Calculated properties

Within DFT-r2SCAN, FrRb2I3 (P-3m1) is found to have a calculated band gap Eg of 4.25 eV.